formula; space group; functional; computed minimum direct band gap [eV]; experimental value
diamond cubic Si; Fd-3m; GFN1-xTB (tight binding); 1.198; smallest direct gap = 3.5 eV (approximate value)